Relaxed structures from a DFT study of SiHI2 adsorbed on Si-terminated IrSi(011) (axes b < a < c) precovered with 7.6 Si per nm²

They can include metastable forms and reference structures, such as a clean host or a free molecule. Learned potentials proposed many of the starting structures, and made any amorphous part.

A slab (HI2Ir48Si61), relaxed in rev-vdW-DF2 with the first 48 atoms held:
112
Lattice="13.176 0 0 -5.5698 11.9409 0 0 0 25" pbc="T T F"
Si 6.923 2.416 6
Si -0.296 2.818 6
Si 2.237 5.401 6
Si 8.194 5.803 6
Si -2.449 8.386 6
Si 3.507 8.788 6
Si 6.04 11.371 6
Si -1.179 11.774 6
Ir 0.398 0.6 6.788
Ir 4.62 2.107 6.788
Ir 8.888 3.585 6.788
Ir -0.066 5.092 6.788
Ir 4.201 6.571 6.788
Ir 8.423 8.078 6.788
Ir -0.485 9.556 6.788
Ir 3.737 11.063 6.788
Ir 6.696 0.194 7.05
Ir 10.963 1.672 7.05
Ir 2.009 3.179 7.05
Ir 6.277 4.657 7.05
Ir -2.677 6.164 7.05
Ir 1.59 7.643 7.05
Ir 5.812 9.15 7.05
Ir -3.096 10.628 7.05
Si 2.703 0.961 7.837
Si 8.66 1.364 7.837
Si 11.193 3.947 7.837
Si 3.973 4.349 7.837
Si 6.506 6.932 7.837
Si -0.713 7.334 7.837
Si 1.82 9.917 7.837
Si 7.777 10.319 7.837
Si 12.434 0.724 8.916
Si 5.215 1.126 8.916
Si 7.747 3.709 8.916
Si 0.528 4.111 8.916
Si 3.061 6.694 8.916
Si 9.018 7.096 8.916
Si -1.625 9.68 8.916
Si 4.331 10.082 8.916
Ir 10.131 0.415 9.704
Ir 1.222 1.894 9.704
Ir 5.444 3.401 9.704
Ir 9.712 4.879 9.704
Ir 0.758 6.386 9.704
Ir 5.025 7.864 9.704
Ir -3.929 9.371 9.704
Ir 0.339 10.849 9.704
Ir 7.537 1.514 9.957
Ir -1.373 2.996 10.026
Ir 2.85 4.508 9.95
Ir 7.12 5.974 10.016
Ir -1.843 7.485 9.981
Ir 2.424 8.956 10.029
Ir 6.654 10.472 9.965
Ir -2.266 11.938 10.03
Si 3.531 2.294 10.73
Si 9.513 2.653 10.717
Si 4.844 5.63 10.695
Si 7.321 8.271 10.735
Si 0.142 8.618 10.728
Si 2.634 11.252 10.738
Si -4.543 11.599 10.748
Si -1.176 5.287 10.755
Si 0.098 2.019 11.83
Si 6.047 2.484 11.832
Si 8.581 5.017 11.823
Si 1.337 5.491 11.828
Si 3.874 7.984 11.8
Si -3.339 8.482 11.849
Si -0.831 10.969 11.817
Si 5.153 11.421 11.809
Ir 2.084 3.243 12.51
Ir 6.738 0.234 12.551
Ir 5.858 9.217 12.6
Ir 10.982 1.723 12.732
Ir -2.631 6.217 12.67
Ir 6.315 4.694 12.836
Ir 3.64 5.715 12.765
Ir -1.062 8.711 12.827
Ir 4.093 1.235 12.896
Ir 8.35 2.712 12.856
Ir -0.565 4.234 12.887
Ir 7.889 7.234 12.888
Ir 1.603 7.686 12.873
Ir 3.204 10.186 12.892
Ir -3.092 10.687 12.931
Ir 7.458 11.732 12.862
Si 10.307 3.958 13.582
Si 5.575 6.947 13.559
Si 0.891 9.971 13.594
Si 1.771 1.075 13.683
Si 4.433 3.469 13.708
Si 8.18 9.467 13.714
Si 9.138 0.447 13.81
Si -0.262 6.45 13.758
Si 0.806 3.185 14.649
Si 4.417 8.993 14.643
Si 5.417 0.177 14.653
Si 11.613 0.589 14.711
Si 9.127 6.209 14.691
Si 7.566 4.04 14.781
Si 2.864 6.949 14.772
Si -1.833 9.947 14.831
Si 7.441 1.508 15.006
Si 2.793 4.474 14.96
Si -1.921 7.416 15.051
Si 6.417 10.189 15.065
Si 11.938 1.558 16.829
I 10.911 3.833 16.925
H 0.119 1.653 17.439
I 10.621 0.096 18.353

A slab (HI2Ir48Si61), relaxed in rev-vdW-DF2 with the first 48 atoms held:
112
Lattice="13.176 0 0 -5.5698 11.9409 0 0 0 25" pbc="T T F"
Si 6.923 2.416 6
Si -0.296 2.818 6
Si 2.237 5.401 6
Si 8.194 5.803 6
Si -2.449 8.386 6
Si 3.507 8.788 6
Si 6.04 11.371 6
Si -1.179 11.774 6
Ir 0.398 0.6 6.788
Ir 4.62 2.107 6.788
Ir 8.888 3.585 6.788
Ir -0.066 5.092 6.788
Ir 4.201 6.571 6.788
Ir 8.423 8.078 6.788
Ir -0.485 9.556 6.788
Ir 3.737 11.063 6.788
Ir 6.696 0.194 7.05
Ir 10.963 1.672 7.05
Ir 2.009 3.179 7.05
Ir 6.277 4.657 7.05
Ir -2.677 6.164 7.05
Ir 1.59 7.643 7.05
Ir 5.812 9.15 7.05
Ir -3.096 10.628 7.05
Si 2.703 0.961 7.837
Si 8.66 1.364 7.837
Si 11.193 3.947 7.837
Si 3.973 4.349 7.837
Si 6.506 6.932 7.837
Si -0.713 7.334 7.837
Si 1.82 9.917 7.837
Si 7.777 10.319 7.837
Si 12.434 0.724 8.916
Si 5.215 1.126 8.916
Si 7.747 3.709 8.916
Si 0.528 4.111 8.916
Si 3.061 6.694 8.916
Si 9.018 7.096 8.916
Si -1.625 9.68 8.916
Si 4.331 10.082 8.916
Ir 10.131 0.415 9.704
Ir 1.222 1.894 9.704
Ir 5.444 3.401 9.704
Ir 9.712 4.879 9.704
Ir 0.758 6.386 9.704
Ir 5.025 7.864 9.704
Ir -3.929 9.371 9.704
Ir 0.339 10.849 9.704
Ir 3.31 0 10.03
Ir 7.538 1.52 9.983
Ir -1.373 2.986 10.009
Ir 2.852 4.507 9.962
Ir -1.85 7.473 10.003
Ir 2.435 8.958 10.017
Ir 6.644 10.465 9.996
Ir 7.128 5.989 10.06
Si 3.514 2.3 10.73
Si 9.525 2.659 10.71
Si 4.832 5.646 10.719
Si 7.299 8.29 10.73
Si 0.157 8.615 10.692
Si 2.625 11.257 10.724
Si -4.532 11.6 10.718
Si -1.179 5.274 10.75
Si 0.083 2.002 11.802
Si 6.026 2.461 11.821
Si 1.358 5.477 11.827
Si 3.903 8 11.838
Si -3.353 8.448 11.833
Si -0.817 10.969 11.802
Si 5.141 11.387 11.831
Si 8.612 4.996 11.859
Ir 6.727 0.258 12.624
Ir 2.067 3.227 12.554
Ir -1.079 8.666 12.746
Ir 10.995 1.684 12.788
Ir 8.363 2.735 12.827
Ir 6.299 4.672 12.766
Ir 3.662 5.722 12.841
Ir -2.656 6.14 12.784
Ir 7.91 7.218 12.806
Ir 1.598 7.685 12.808
Ir 5.833 9.169 12.776
Ir 7.435 11.661 12.791
Ir 4.084 1.237 12.89
Ir -0.55 4.221 12.871
Ir 3.181 10.216 12.862
Ir -3.066 10.669 12.887
Si 1.771 0.998 13.607
Si 10.349 3.889 13.65
Si 5.657 6.879 13.647
Si 0.876 9.929 13.553
Si 9.076 0.505 13.67
Si 4.412 3.461 13.75
Si -0.294 6.474 13.699
Si 8.219 9.451 13.762
Si 0.751 3.125 14.648
Si 5.349 0.139 14.662
Si 12.234 1.001 14.742
Si 7.159 3.659 14.724
Si 9.301 6.802 14.731
Si 4.348 9.284 14.736
Si -1.66 10.01 14.709
Si 2.797 7.004 14.758
Si 2.758 4.475 15.03
Si 7.398 1.293 15.125
Si 6.551 10.402 15.084
Si -1.698 7.65 15.239
Si 8.178 5.256 16.157
I 10.531 3.702 16.321
I 5.888 6.725 16.399
H 8.226 5.218 17.647

A slab (HI2Ir48Si61), relaxed in rev-vdW-DF2 with the first 48 atoms held:
112
Lattice="13.176 0 0 -5.5698 11.9409 0 0 0 25" pbc="T T F"
Si 6.923 2.416 6
Si -0.296 2.818 6
Si 2.237 5.401 6
Si 8.194 5.803 6
Si -2.449 8.386 6
Si 3.507 8.788 6
Si 6.04 11.371 6
Si -1.179 11.774 6
Ir 0.398 0.6 6.788
Ir 4.62 2.107 6.788
Ir 8.888 3.585 6.788
Ir -0.066 5.092 6.788
Ir 4.201 6.571 6.788
Ir 8.423 8.078 6.788
Ir -0.485 9.556 6.788
Ir 3.737 11.063 6.788
Ir 6.696 0.194 7.05
Ir 10.963 1.672 7.05
Ir 2.009 3.179 7.05
Ir 6.277 4.657 7.05
Ir -2.677 6.164 7.05
Ir 1.59 7.643 7.05
Ir 5.812 9.15 7.05
Ir -3.096 10.628 7.05
Si 2.703 0.961 7.837
Si 8.66 1.364 7.837
Si 11.193 3.947 7.837
Si 3.973 4.349 7.837
Si 6.506 6.932 7.837
Si -0.713 7.334 7.837
Si 1.82 9.917 7.837
Si 7.777 10.319 7.837
Si 12.434 0.724 8.916
Si 5.215 1.126 8.916
Si 7.747 3.709 8.916
Si 0.528 4.111 8.916
Si 3.061 6.694 8.916
Si 9.018 7.096 8.916
Si -1.625 9.68 8.916
Si 4.331 10.082 8.916
Ir 10.131 0.415 9.704
Ir 1.222 1.894 9.704
Ir 5.444 3.401 9.704
Ir 9.712 4.879 9.704
Ir 0.758 6.386 9.704
Ir 5.025 7.864 9.704
Ir -3.929 9.371 9.704
Ir 0.339 10.849 9.704
Ir -1.847 7.476 9.937
Ir 3.311 0.009 10.035
Ir 7.534 1.514 9.969
Ir -1.377 2.983 10.027
Ir 2.85 4.509 9.962
Ir 7.111 5.97 10.031
Ir 2.415 8.953 10.033
Ir 6.653 10.473 9.958
Si 3.518 2.309 10.718
Si 9.521 2.641 10.724
Si -1.163 5.286 10.723
Si 4.832 5.632 10.734
Si 7.33 8.268 10.738
Si 2.639 11.247 10.74
Si -4.542 11.602 10.722
Si 0.119 8.609 10.761
Si 0.072 2.005 11.809
Si 6.037 2.508 11.831
Si 8.559 4.999 11.812
Si 1.35 5.491 11.834
Si 3.874 7.985 11.816
Si -3.309 8.469 11.833
Si -0.791 10.98 11.8
Si 5.157 11.456 11.835
Ir 6.757 0.244 12.599
Ir 2.064 3.232 12.568
Ir -2.608 6.221 12.563
Ir 5.877 9.197 12.564
Ir 4.102 1.254 12.849
Ir 8.314 2.734 12.816
Ir 3.633 5.732 12.833
Ir -3.068 10.695 12.846
Ir 7.438 11.694 12.828
Ir 10.98 1.715 12.883
Ir -0.589 4.204 12.854
Ir 6.294 4.71 12.893
Ir 7.915 7.207 12.891
Ir 1.606 7.683 12.918
Ir -1.033 8.724 12.926
Ir 3.236 10.194 12.903
Si 1.779 1.019 13.588
Si 10.277 3.987 13.581
Si 5.593 6.991 13.599
Si 0.938 9.975 13.574
Si 9.1 0.49 13.735
Si 4.412 3.469 13.732
Si 8.253 9.438 13.744
Si -0.249 6.398 13.765
Si 5.433 0.317 14.649
Si 0.702 3.165 14.648
Si 9.203 6.107 14.648
Si 4.555 9.129 14.666
Si -1.664 10.223 14.681
Si 12.23 1.022 14.821
Si 7.559 3.994 14.804
Si 2.847 6.968 14.849
Si 2.755 4.437 15.007
Si -1.93 7.373 14.968
Si 6.591 10.429 15.004
Si 7.509 1.5 15.096
Si -2.245 10.211 16.926
I 2.625 0.628 17.356
H -3.362 9.345 17.4
I -0.187 9.586 18.139

A slab (HI2Ir48Si61), relaxed in rev-vdW-DF2 with the first 48 atoms held:
112
Lattice="13.176 0 0 -5.5698 11.9409 0 0 0 25" pbc="T T F"
Si 6.923 2.416 6
Si -0.296 2.818 6
Si 2.237 5.401 6
Si 8.194 5.803 6
Si -2.449 8.386 6
Si 3.507 8.788 6
Si 6.04 11.371 6
Si -1.179 11.774 6
Ir 0.398 0.6 6.788
Ir 4.62 2.107 6.788
Ir 8.888 3.585 6.788
Ir -0.066 5.092 6.788
Ir 4.201 6.571 6.788
Ir 8.423 8.078 6.788
Ir -0.485 9.556 6.788
Ir 3.737 11.063 6.788
Ir 6.696 0.194 7.05
Ir 10.963 1.672 7.05
Ir 2.009 3.179 7.05
Ir 6.277 4.657 7.05
Ir -2.677 6.164 7.05
Ir 1.59 7.643 7.05
Ir 5.812 9.15 7.05
Ir -3.096 10.628 7.05
Si 2.703 0.961 7.837
Si 8.66 1.364 7.837
Si 11.193 3.947 7.837
Si 3.973 4.349 7.837
Si 6.506 6.932 7.837
Si -0.713 7.334 7.837
Si 1.82 9.917 7.837
Si 7.777 10.319 7.837
Si 12.434 0.724 8.916
Si 5.215 1.126 8.916
Si 7.747 3.709 8.916
Si 0.528 4.111 8.916
Si 3.061 6.694 8.916
Si 9.018 7.096 8.916
Si -1.625 9.68 8.916
Si 4.331 10.082 8.916
Ir 10.131 0.415 9.704
Ir 1.222 1.894 9.704
Ir 5.444 3.401 9.704
Ir 9.712 4.879 9.704
Ir 0.758 6.386 9.704
Ir 5.025 7.864 9.704
Ir -3.929 9.371 9.704
Ir 0.339 10.849 9.704
Ir 6.651 10.476 9.941
Ir 3.314 0.003 10.025
Ir 7.532 1.519 9.959
Ir -1.38 2.982 10.027
Ir 2.851 4.504 9.972
Ir 7.108 5.966 10.03
Ir -1.838 7.484 9.951
Ir 2.421 8.957 10.046
Si 3.515 2.3 10.743
Si 9.511 2.644 10.728
Si -1.166 5.279 10.732
Si 4.834 5.628 10.733
Si 7.335 8.263 10.718
Si 0.135 8.617 10.727
Si 2.633 11.257 10.739
Si -4.535 11.599 10.696
Si 0.071 2.008 11.801
Si 6.028 2.51 11.844
Si 8.534 4.983 11.813
Si 1.347 5.463 11.822
Si 3.873 7.973 11.826
Si -3.339 8.448 11.828
Si -0.807 10.961 11.816
Si 5.135 11.445 11.823
Ir -2.639 6.198 12.539
Ir 5.875 9.198 12.482
Ir 6.743 0.245 12.571
Ir 2.054 3.244 12.606
Ir 8.31 2.736 12.831
Ir 3.652 5.743 12.844
Ir -1.053 8.692 12.837
Ir 7.438 11.68 12.77
Ir 4.089 1.237 12.888
Ir 10.968 1.697 12.867
Ir -0.608 4.202 12.889
Ir 6.273 4.697 12.928
Ir 7.881 7.189 12.88
Ir 1.584 7.665 12.852
Ir 3.206 10.176 12.879
Ir -3.076 10.655 12.85
Si 1.771 0.975 13.559
Si 10.258 3.99 13.59
Si 0.897 9.957 13.607
Si 9.096 0.46 13.739
Si 4.372 3.471 13.728
Si 5.57 7.029 13.667
Si 8.213 9.424 13.702
Si -0.29 6.413 13.768
Si 0.625 3.034 14.649
Si 9.195 6.126 14.637
Si 4.617 9.168 14.609
Si 5.401 0.167 14.656
Si 12.239 0.985 14.77
Si 7.515 3.978 14.843
Si 2.451 6.606 14.75
Si -1.869 9.965 14.813
Si 7.445 1.445 15.008
Si -1.96 7.431 14.986
Si 6.596 10.454 14.966
Si 2.632 4.23 15.086
Si 3.076 7.457 16.836
H 3.25 8.907 17.145
I 5.139 6.234 17.491
I 1.159 6.739 18.262

A slab (HI2Ir48Si61), relaxed in rev-vdW-DF2 with the first 48 atoms held:
112
Lattice="13.176 0 0 -5.5698 11.9409 0 0 0 25" pbc="T T F"
Si 6.923 2.416 6
Si -0.296 2.818 6
Si 2.237 5.401 6
Si 8.194 5.803 6
Si -2.449 8.386 6
Si 3.507 8.788 6
Si 6.04 11.371 6
Si -1.179 11.774 6
Ir 0.398 0.6 6.788
Ir 4.62 2.107 6.788
Ir 8.888 3.585 6.788
Ir -0.066 5.092 6.788
Ir 4.201 6.571 6.788
Ir 8.423 8.078 6.788
Ir -0.485 9.556 6.788
Ir 3.737 11.063 6.788
Ir 6.696 0.194 7.05
Ir 10.963 1.672 7.05
Ir 2.009 3.179 7.05
Ir 6.277 4.657 7.05
Ir -2.677 6.164 7.05
Ir 1.59 7.643 7.05
Ir 5.812 9.15 7.05
Ir -3.096 10.628 7.05
Si 2.703 0.961 7.837
Si 8.66 1.364 7.837
Si 11.193 3.947 7.837
Si 3.973 4.349 7.837
Si 6.506 6.932 7.837
Si -0.713 7.334 7.837
Si 1.82 9.917 7.837
Si 7.777 10.319 7.837
Si 12.434 0.724 8.916
Si 5.215 1.126 8.916
Si 7.747 3.709 8.916
Si 0.528 4.111 8.916
Si 3.061 6.694 8.916
Si 9.018 7.096 8.916
Si -1.625 9.68 8.916
Si 4.331 10.082 8.916
Ir 10.131 0.415 9.704
Ir 1.222 1.894 9.704
Ir 5.444 3.401 9.704
Ir 9.712 4.879 9.704
Ir 0.758 6.386 9.704
Ir 5.025 7.864 9.704
Ir -3.929 9.371 9.704
Ir 0.339 10.849 9.704
Ir 6.642 10.462 9.937
Ir 7.536 1.517 9.958
Ir -1.375 2.995 10.036
Ir 2.847 4.5 9.969
Ir 7.113 5.969 10.027
Ir -1.836 7.494 9.963
Ir 2.424 8.955 10.031
Ir -2.272 11.938 10.033
Si 3.523 2.291 10.741
Si 9.518 2.646 10.722
Si -1.169 5.295 10.719
Si 4.835 5.627 10.723
Si 7.326 8.272 10.723
Si 0.146 8.617 10.733
Si 2.644 11.254 10.738
Si -4.567 11.595 10.76
Si 0.094 2.026 11.801
Si 6.041 2.501 11.835
Si 8.563 4.991 11.809
Si 1.351 5.494 11.831
Si 3.873 7.985 11.812
Si -3.336 8.477 11.834
Si -0.812 10.971 11.816
Si 5.181 11.455 11.833
Ir 6.76 0.243 12.565
Ir 2.071 3.231 12.601
Ir -2.622 6.218 12.57
Ir 5.882 9.206 12.564
Ir 10.993 1.74 12.846
Ir 8.323 2.739 12.828
Ir 3.628 5.72 12.814
Ir -1.053 8.718 12.832
Ir 4.12 1.24 12.904
Ir -0.584 4.241 12.851
Ir 6.296 4.701 12.883
Ir 7.901 7.19 12.854
Ir 1.609 7.696 12.893
Ir 3.229 10.194 12.892
Ir -3.079 10.669 12.918
Ir 7.457 11.709 12.925
Si 1.822 1.02 13.573
Si 10.269 4.004 13.589
Si 5.59 6.972 13.58
Si 0.907 9.976 13.598
Si 9.138 0.483 13.744
Si 4.415 3.476 13.735
Si -0.273 6.455 13.732
Si 8.241 9.386 13.764
Si 9.19 6.153 14.65
Si 4.517 9.095 14.649
Si 5.438 0.175 14.668
Si 12.398 1.265 14.682
Si 0.746 3.302 14.652
Si 7.546 4.008 14.82
Si 2.875 6.979 14.803
Si -1.838 9.953 14.848
Si 7.475 1.474 15.004
Si -1.931 7.422 15.008
Si 6.562 10.359 14.971
Si 2.824 4.485 15.095
Si 11.802 1.254 16.923
I 11.082 3.608 17.341
H 10.687 0.381 17.389
I 0.676 0.646 18.157
